Computed values

According to r2SCAN+rVV10, rock-salt calcium monotelluride [Fm-3m] (at p = 1.5 GPa) has an enthalpy per atom referenced to the NiAs-type polymorph of -45.25 meV/atom.